## bare monoclinic ZrO2(-111), C atom (bonded to 3 H and N; C-N 1.43 Å; one of 7 alike) of intact adsorbed Sn(NMe2)4, coverage 0.75 per nm²
r2SCAN+rVV10 results
smallest bonded C–H distance: 1.09 Å
maximum bond distance r_max(C–H): 1.11 Å
height relative to the topmost heavy atom of the surface before adsorption: 2.0 Å

## bare Ru(0001), C atom (bonded to 3 H and C; one of 8 alike) of intact adsorbed Ti(OiPr)4, coverage 0.63 per nm²
r2SCAN+rVV10 results
smallest bonded C–H distance: 1.09 Å
maximum bond distance r_max(C–H): 1.10 Å
bonded C–C distance: 1.51 Å
height relative to the topmost heavy atom of the surface before adsorption: 3.7 Å